Ba1 Ge1 Li2 S4 (I-42m) by PET-OMAD-S (machine-learned potential) (remark: without LO-TO splitting) -> maximum zone-center phonon frequency (no LO-TO splitting) 377 1/cm